First-principles data

When the band of the antisymmetric Si-C stretch of CH3 bonded to Si (mixed with the rock of CH3 bonded to Si; skeletal bend at Si bonded to two C, N and O; one mode per cell) at the reacting site after the step SiMe2(NMe2)2 → SiMe2(NMe2)* + NMe2* on clean monoclinic HfO$_{2}$($\bar{1}$11) surface (1.3 nm² cell) is calculated with GGA-PBEsol (remark: the product may have lower forms), the mean bond distance of the stretching bonds is 1.857 angstrom.

When C$_{2}$H$_{4}$* → CH$_{2}$CH* + H* on Si/Ti-terminated Ti$_{5}$Si$_{3}$(0001) is calculated with rev-vdW-DF2 (remark: not checked against measurements; the program warned about an electronic state), the reaction energy at infinite separation of the adsorbed species is -1.08 eV.

We ran PBEsol on HSE06 geometries on a Ca$_\text{Zr}$ center in baddeleyite (ZrO$_{2}$) (charge -1, spin 1/2, about C1 symmetry, nucleus: Zr with 7 O at 2.04 to 2.24 Å, 2.12 Å from the atom with the most spin) (remark: this charge is never the stable one; the isotropic part lacks core polarization) and found that its anisotropic component (A∥ − A$_{iso}$)/2 of the ⁹¹Zr hyperfine tensor is 0.34 MHz.

We ran ωB97M-V/SMD//B3LYP-D4 on the aqueous cleavage of the Si-N bond of Si(NHSiH3)(NH2)2-NH2 (a cluster model of silicon nitride) by OH⁻ with N(CH3)4⁺ (3 further explicit waters, etchant at 1 mol/L, its parts already together, associative path) (remark: this method missed its lab check; in ωB97M-V/SMD it lies below a neighboring minimum, so is no barrier from that side) and found that its ΔG of TS2 vs. separated reactants (H transfer, 25 °C) is 33.4 kJ/mol and its G(TS3, Si-N breaking) − ΣG(isolated reactants) at 25 °C is 16.0 kJ/mol.

We ran LC-ωPBE-D3(BJ)/SMD//B3LYP-D4 on the aqueous-phase reaction of In(OH)$_{2}$(NHInCl$_{2}$(H$_{2}$O))(H$_{2}$O) with H$_{2}$O to give In(OH)$_{2}$(NH$_{2}$)(H$_{2}$O) and InCl$_{2}$(OH)(H$_{2}$O) (undissociated molecules at 1 mol/L in pure water, no explicit solvent) (remark: checked against only a few measurements) and found that its Gibbs free energy of reaction at 25 °C is 14.0 kJ/mol.

When the aqueous equilibrium [Ce(H2O)8]³⁺ + CH3O3S⁻ ⇌ [Ce(CH3O3S)(H2O)8]²⁺ (ligand, in any protonation state: methanesulfonate) is calculated with r2SCAN-D4/SMD//B3LYP-D4 with no outer waters (remark: the same calculation in ωB97M-V/SMD missed its lab check; the method's mean absolute error on like measurements is 10.1 log units; Ce's f orbital was held fixed, which can move it by several kJ/mol), the lg K for complex formation at 25 °C is 2.3.

We ran r²SCAN on a Pd$_\text{Zn}$ center in wurtzite ZnO (in its lowest form at each charge) (remark: not checked against measurements) and found that its relaxation volume ΔV$_{rel}$ of the 0 charge state is 5.0 Å^3, its dE_f/dε for biaxial strain in the (001) plane, tension positive, q = 0 is -85 meV/%, its strain sensitivity of the defect formation energy under [100] uniaxial tensile stress, signed minimum over orientations (q = 0) is -56 meV/% and its strain sensitivity of the defect formation energy under [100] uniaxial tensile stress, signed maximum over orientations (q = 0) is -5 meV/%.

When an O atom (bonded to 3 In and 1 Ga; 3.57 Å from the defect) at interstitial H (charge +1; as a hydroxyl; nearest metals In at 2.6 Å, In at 2.6 Å, Ga at 2.6 Å, Ga at 2.7 Å and In at 3.0 Å) in amorphous oxide with a metal composition of In:Ga:Zn = 3:2:1 is calculated with r²SCAN (remark: such values missed their lab check; a learned potential made the glass), the ¹⁷O NMR quadrupolar coupling parameter C_Q is -2.64 MHz and the EFG asymmetry parameter η is 0.64.

We ran LAK on r2SCAN geometries on an O atom (bonded to 1 In, 1 Ga and 2 Zn; to 1 Ga and 2 Zn without the defect; 3.84 Å from the defect) at an O vacancy (charge +2; the missing O was bonded to 1 Ga and 3 Zn; nearest metals Zn at 1.7 Å, Ga at 2.3 Å, Ga at 2.6 Å, Zn at 2.8 Å and Zn at 2.8 Å) in amorphous In-Ga-Zn oxide (In:Ga:Zn = 1:3:6) (remark: such values missed their lab check; a learned potential made the glass; includes a lasting rearrangement of the glass) and found that its ¹⁷O NMR quadrupolar coupling parameter C_Q is 1.97 MHz.

When gaseous Mo(O2CH)2 (name: bis(formato)molybdenum) is calculated with G0W0@ωB97X-D3(BJ)//ωB97X-D3(BJ) (remark: not checked against measurements), the electron binding energy of occupied level 1, numbered downward from the highest with degenerate levels taken together is 8.7 eV, the electron binding energy of occupied level 2, numbered downward from the highest with degenerate levels taken together is 8.8 eV, the electron binding energy of occupied level 3, numbered downward from the highest with degenerate levels taken together is 9.3 eV, the electron binding energy of occupied level 4, numbered downward from the highest with degenerate levels taken together is 11.7 eV, the electron binding energy of occupied level 5, numbered downward from the highest with degenerate levels taken together is 12.0 eV and the electron binding energy of occupied level 6, numbered downward from the highest with degenerate levels taken together is 12.3 eV.

When an In atom (bonded to 5 O; 3.31 Å from the defect) at an O vacancy with one H 2.3 Å away (charge -1; as H on metal; the missing O was bonded to 1 In, 1 Ga and 1 Zn; the metals nearest to the vacant site are Ga at 1.6 Å, In at 1.8 Å, Zn at 2.6 Å, Zn at 2.9 Å and Ga at 3.4 Å) in amorphous In-Ga-Zn oxide (In:Ga:Zn = 2:1:1) is calculated with r²SCAN (remark: such values missed their lab check, which had only other elements; a learned potential made the glass; metals trap two of the electrons, and in HSE06 such forms are almost never as stable as charge +1), the ¹¹⁵In nuclear quadrupole coupling constant (C_Q) is 279 MHz and the EFG asymmetry parameter η is 0.79.

We ran PBE0-D3(BJ)/SMD//B3LYP-D4 on Si-N bond cleavage in Si(NH$_{2}$)$_{2}$(OH)-NH$_{2}$ (silicon nitride cluster model) by HO$_{2}$⁻ in water, O-O bond of HO$_{2}$⁻ retained (3 further explicit waters, etchant at 1 mol/L, associative path) (remark: this method missed its lab check) and found that its Int3 adduct free energy vs. free reactants (25 °C) is -0.8 kJ/mol, its free energy of the Si–N bond-breaking transition state TS4 relative to the isolated reactants at 25 °C is 5.5 kJ/mol and its Gibbs free energy of the product complex relative to the separated reactants at 25 °C is -31.9 kJ/mol.

Experiment gives NbSi2 (P6222) a = 4.795 Å (hexagonal). When NbSi$_{2}$ (space group No. 180) (C40 structure) is calculated with r²SCAN, the unit cell dimension a is 4.795 angstrom and the c is 6.580 angstrom.

We ran r²SCAN on a N$_\text{O}$ center in anatase (TiO$_{2}$) (net spin 2 μB at charge +3 and 1 μB at charge +2, in a metastable form at charge +3) (remark: one charge is never the lowest (negative U); a lower electronic state was found; one vibration describes it poorly; from an extrapolated curve; such barriers missed their lab check, and real ones can be far lower) and found that its Marcus-theory energy barrier to electron capture, initial charge +3 is 0.08 eV.

When the reaction SiCl4* → SiCl3* + Cl* on Si-terminated PtSi(011) (axes b < a < c) precovered with 3.8 CH3 per nm² (1.58 nm² cell) is calculated with harmonic transition-state theory on r2SCAN+rVV10//rev-vdW-DF2 (remark: the same calculation in rev-vdW-DF2 missed its lab check on clean surfaces' barriers; the saddle is mainly another motion than the bond's breaking; may be too fast, as any rise to the separated fragments isn't counted), the log10(k$_{1}$/s⁻¹), forward step, T = 200 °C is 7.4, the log10(k$_{1}$/s⁻¹), forward step, T = 300 °C is 8.2, the log10(k$_{1}$/s⁻¹), forward step, T = 400 °C is 8.8 and the log10 of the unblocked reaction probability per gas-surface encounter at 300 °C (no blocking by the layer) is -3.7.

We ran HSE on the V$_\text{N}$-Li$_\text{Ga}$ complex in α-GaN (charge 0, spin 1/2, about Cs symmetry, nucleus: Ga with 3 N at 1.89 to 1.90 Å, 3.47 Å from the atom with the most spin) (remark: this charge is never the stable one) and found that its C$_{Q}$(⁶⁹Ga) is 84.8 MHz, its EFG asymmetry parameter η is 0.07, its local spin population from Voronoi analysis is 0.157 electrons, its s contribution to the site's PAW-sphere spin magnetisation is 0.004 electrons, its p-orbital spin population in the atom's PAW sphere is 0.039 electrons and its d-orbital spin population in the atom's PAW sphere is 0.008 electrons.